First-principles data

| Crystal | Space group | Theory | Remark | ΔE_f [eV/atom] |
|---|---|---|---|---|
| tetragonal Ca₂AgIn | P4/mmm, no. 123 | HSE06 hybrid DFT | doubtful: it includes the strain energy of another functional's geometry | -0.4 |
| Ta4Ru3Al | P4/mmm | r2SCAN meta-GGA | - | -0.3 |
| AgAuCuSbTe4 | P222 | DFT-LDA | doubtful: it includes the strain energy of another functional's geometry | 0.1 |
| hexagonal ScCu₅ | P6/mmm, no. 191 | r2SCAN+rVV10 | - | -0.1 |
| hexagonal Sc₃Ir₂Sn₃ | P6̄2m, no. 189 | HSE06 hybrid DFT | doubtful: it includes the strain energy of another functional's geometry | -0.9 |
| CsGaH4 | F-43m | RPA@r2SCAN | - | -0.2 |
| MgPbSn4Se6 | P2/m | WC | doubtful: it includes the strain energy of another functional's geometry | -0.6 |
| orthorhombic Cs₂PdSe₂ | Immm, no. 71 | HSE06 hybrid DFT | - | -1.0 |
| trigonal SrGeSO₆ | P312, no. 149 | PBEsol+D3(BJ) | - | -1.9 |
| Hf2NbTiN2 | Amm2 | r2SCAN meta-GGA | - | -1.3 |
| tetragonal CuHfP₂ | P4/nmm, no. 129 | r2SCAN meta-GGA | - | -0.8 |
| Cu2ZnI4 | P-42m | PET-OMat-S (machine-learned potential) | - | -0.5 |
| tetragonal Ta₃Mo₂Rh | P4/mmm, no. 123 | DFT (PBEsol) | - | -0.3 |
| V5Zn | Cmmm | HSE06 hybrid DFT | - | 0.0 |
| trigonal HfZr₂Se₆ | P3̄1m, no. 162 | r2SCAN+rVV10 | - | -1.6 |
| orthorhombic PbMg₂ZnSeTe₃ | Amm2, no. 38 | PET-MAD-S 1.6 (machine-learned potential) | - | -0.7 |
| LuBi3O4Br4 | I4mm | SevenNet-l3i5+D3(BJ) (machine-learned potential) | - | -1.8 |
| tetragonal K₂GaH₅ | P4/mmm, no. 123 | SevenNet-0 (machine-learned potential) | - | -0.2 |
| hexagonal HfIrGe | P6̄m2, no. 187 | vdW-DF-cx | - | -0.8 |
| Cs2Na3AgF6 | C2 | SevenNet-l3i5 (machine-learned potential) | - | -2.4 |
| HfZrGa2 | Amm2 | HSE06 hybrid DFT | doubtful: it includes the strain energy of another functional's geometry | -0.7 |
| tetragonal PdAuSn | I4mm, no. 107 | HSE06 hybrid DFT | - | -0.4 |
| tetragonal Mg₂AlNbO₆ | I4/m, no. 87 | HSE06 hybrid DFT | - | -2.7 |
| full-Heusler Co₂MnSb | - | RPA@PBEsol | doubtful: it includes the strain energy of another functional's geometry | -0.1 |